First-principles data

According to r²SCAN, an In atom (bonded to 6 O; to 5 O without the defect; 2.65 Å from the defect) at interstitial H (charge +1; as a hydroxyl; nearest metals Ga at 2.5 Å, In at 2.7 Å, Ga at 2.9 Å, In at 3.1 Å and Zn at 3.1 Å) in amorphous InGaZnO4 (cooled at 3 K/ps) (remark: such values missed their lab check, which had only other elements; a learned potential made the glass) has a quadrupole coupling C_Q of ¹¹⁵In of -352 MHz and a field-gradient asymmetry η of 0.49.
According to r²SCAN, an In atom (with a share of the trapped electrons; neighbours O at 2.09, 2.13, 2.24 and 2.31 Å; nearest metal Ga at 2.95 Å; 2.21 Å from the defect) at an O vacancy holding one H (charge -1; as H on metal; the missing O was bonded to 4 In; nearest metals In at 2.1 Å, In at 2.2 Å, In at 2.3 Å, In at 2.4 Å and Ga at 2.7 Å) in amorphous indium gallium oxide with an atomic In:Ga ratio of 2:1 (remark: such values missed their lab check, which had only other elements; a learned potential made the glass; it may ionize in a larger cell; metals trap two of the electrons, and in HSE06 such forms are almost never as stable as charge +1) has a quadrupole coupling C_Q of ¹¹⁵In of 94 MHz and a field-gradient asymmetry η of 0.78.